First-principles data

formula	space group	case	method	remark	top optical phonon [cm⁻¹]
intermetallic TiCoZn	Cmcm	in the ZrCoZn lattice	DFT-HSE06	without LO-TO splitting	251